DFT results

| Formula | Space group | System | Theory | Total spin moment per cell [Bohr magnetons] | Largest on-site spin moment [Bohr magnetons] |
|---|---|---|---|---|---|
| scheelite-type hafnium germanate | - | W-for-Ge substitution, 1 in 4 | GGA-PBEsol | 2 | 0.894 |
| Mg2TeO5 | C2/c | neutral Mg on the Te site, 48-atom cell | r2SCAN+D3(BJ) | 4 | 0.803 |